According to r²SCAN, Cu8Bi in Pmma has a density ρ of 9.79 g/cc, a formation energy with respect to competing phases of 152 meV per atom, a cohesive energy E_c of 3.56 eV/atom and a D(E_F) of 0.30 per eV per atom.
At the r²SCAN level, CsK6NaGe4Si4 in P21/c shows a density ρ of 2.30 g/cc, a formation energy with respect to competing phases of 74 meV per atom and a cohesive energy E_c of 2.72 eV/atom.
At the r²SCAN level, LiCo2Rh in C2/m shows a density ρ of 7.85 g/cc, a formation energy with respect to competing phases of 29 meV per atom, a cohesive energy E_c of 4.18 eV/atom and a D(E_F) of 0.71 per eV per atom.
According to r²SCAN, Sb2O3 in No. 19 has a density ρ of 5.58 g/cc, a formation energy with respect to competing phases of 33 meV per atom and a cohesive energy E_c of 4.09 eV/atom. In experiments on Sb2O3 (phase not stated), the density is 5670 kg/m³ (293 K) and the cohesive energy is 4.0547 eV per atom (0 K).
According to r²SCAN, Ba3Sr4Hf6V2As2O17 in No. 139 has a density ρ of 7.58 g/cc, a formation energy with respect to competing phases of 58 meV per atom, a cohesive energy E_c of 6.53 eV/atom and a D(E_F) of 0.21 per eV per atom.
According to r²SCAN, the La-Cu-Au compound LaCu2Au4 in No. 15 has a density ρ of 13.61 g/cc, a formation energy with respect to competing phases of 58 meV per atom, a cohesive energy E_c of 4.05 eV/atom and a D(E_F) of 0.41 per eV per atom.
According to r2SCAN+rVV10, CuMoTe2S6 in No. 29 has a density ρ of 4.77 g/cc, a formation energy with respect to competing phases of 93 meV per atom, a cohesive energy E_c of 3.63 eV/atom and a D(E_F) of 0.25 per eV per atom.
According to r2SCAN+rVV10, the copper selenide Cu5Se3 in No. 4 has a density ρ of 6.91 g/cc, a formation energy with respect to competing phases of 23 meV per atom, a cohesive energy E_c of 3.74 eV/atom and a D(E_F) of 0.70 per eV per atom.
According to r2SCAN+rVV10, the strontium yttrium silver telluride SrYAgTe3 in No. 62 has a density ρ of 5.95 g/cc and a cohesive energy E_c of 4.26 eV/atom.
According to r2SCAN+rVV10, the zirconium tin sulfide ZrSnS4 in No. 31 has a density ρ of 3.94 g/cc, a formation energy with respect to competing phases of 62 meV per atom and a cohesive energy E_c of 4.72 eV/atom.
According to r²SCAN, the Ti-Mo-Fe compound Ti2MoFe6 in No. 194 has a density ρ of 7.40 g/cc, a formation energy with respect to competing phases of 75 meV per atom, a cohesive energy E_c of 4.85 eV/atom and a D(E_F) of 0.65 per eV per atom.
At the r²SCAN level, Fe7Co8Sn in Pm-3m shows a density ρ of 8.53 g/cc, a formation energy with respect to competing phases of 34 meV per atom, a cohesive energy E_c of 4.77 eV/atom and a D(E_F) of 0.30 per eV per atom.
According to r²SCAN, Ba10Ni5O17 in Immm has a density ρ of 6.30 g/cc, a formation energy with respect to competing phases of 15 meV per atom, a cohesive energy E_c of 5.11 eV/atom and a D(E_F) of 0.22 per eV per atom.
At the r2SCAN+rVV10 level, CuCoAuSe3 in P3m1 shows a density ρ of 7.94 g/cc, a formation energy with respect to competing phases of 62 meV per atom, a cohesive energy E_c of 3.71 eV/atom and a D(E_F) of 0.37 per eV per atom.
At the r2SCAN+U level, the indium vanadium oxide InV5O12 in No. 15 shows a density ρ of 4.17 g/cc and a formation energy with respect to competing phases of 15 meV per atom.
At the r2SCAN+rVV10 level, Cs9TaAs8I6 in P4 shows a density ρ of 4.33 g/cc, a formation energy with respect to competing phases of 76 meV per atom and a cohesive energy E_c of 3.12 eV/atom.
At the r2SCAN+rVV10 level, CuZnCoFeS4 in No. 113 shows a density ρ of 4.24 g/cc, a formation energy with respect to competing phases of 33 meV per atom and a cohesive energy E_c of 4.11 eV/atom.
According to r²SCAN, Ca2Nd2Sb2O in I4/mmm has a density ρ of 5.40 g/cc, a formation energy with respect to competing phases of 131 meV per atom and a D(E_F) of 0.44 per eV per atom.
At the r²SCAN level, the zirconium ruthenium oxide ZrRu2O6 in No. 58 shows a density ρ of 6.32 g/cc, a formation energy with respect to competing phases of 86 meV per atom and a cohesive energy E_c of 5.88 eV/atom.
According to r²SCAN, the nickel molybdenum oxide Ni2MoO5 in No. 141 has a density ρ of 4.88 g/cc, a formation energy with respect to competing phases of 124 meV per atom and a cohesive energy E_c of 5.19 eV/atom.
At the r²SCAN level, the lutetium cobalt silicide Lu3Co2Si3 in No. 63 shows a density ρ of 8.92 g/cc, a cohesive energy E_c of 5.32 eV/atom and a D(E_F) of 0.341 per eV per atom.
According to r2SCAN+U, Ag2Mn3(P2O7)2 in No. 2 has a density ρ of 4.42 g/cc and a formation energy with respect to competing phases of -4 meV per atom.
At the r2SCAN+rVV10 level, the zinc gallium hafnium sulfide ZnGa2HfS6 in No. 12 shows a density ρ of 4.44 g/cc, a formation energy with respect to competing phases of 28 meV per atom and a cohesive energy E_c of 4.43 eV/atom.
At the r2SCAN+rVV10 level, Y3GeTaCl5 in No. 11 shows a density ρ of 4.62 g/cc, a formation energy with respect to competing phases of 144 meV per atom, a cohesive energy E_c of 5.12 eV/atom and a D(E_F) of 0.11 per eV per atom.
At the r2SCAN+U+rVV10 level, CuSiF6·4H2O in No. 14 shows a density ρ of 2.75 g/cc and a formation energy with respect to competing phases of -22 meV per atom. In the lab, it shows a density of 2.535 g/cm³ (monoclinic).
At the r²SCAN level, the iridium platinum indium antimonide IrPtInSb in No. 31 shows a density ρ of 13.01 g/cc, a formation energy with respect to competing phases of 81 meV per atom, a cohesive energy E_c of 4.83 eV/atom and a D(E_F) of 0.35 per eV per atom.
According to r2SCAN+rVV10, the barium copper scandium telluride BaCuScTe3 in No. 63 has a density ρ of 6.00 g/cc, a formation energy with respect to competing phases of -28 meV per atom and a cohesive energy E_c of 4.38 eV/atom.
At the r²SCAN level, the silver scandium oxide Ag3ScO3 in No. 2 shows a density ρ of 6.72 g/cc, a formation energy with respect to competing phases of 20 meV per atom, a cohesive energy E_c of 4.49 eV/atom and a D(E_F) of 0.01 per eV per atom.
According to r2SCAN+U, the nickel iron vanadium oxide NiFeVO4 in No. 74 has a density ρ of 5.19 g/cc.
According to r²SCAN, B6O in No. 166 has a density ρ of 2.62 g/cc, a formation energy with respect to competing phases of -41 meV per atom and a cohesive energy E_c of 6.47 eV/atom. Experimentally, it has a density of 2.65 g/cm³ (B4C type, powder, calculated from cell for B12O2, X-ray density).
According to r²SCAN, W5N6 in P63/mcm (no spin) has a density ρ of 14.41 g/cc, a cohesive energy E_c of 6.74 eV/atom and a D(E_F) of 0.07 per eV per atom.
At the r²SCAN level, Mn4Fe2Ga3 in P-3m1 shows a density ρ of 7.34 g/cc, a formation energy with respect to competing phases of 52 meV per atom, a cohesive energy E_c of 3.55 eV/atom and a D(E_F) of 0.57 per eV per atom.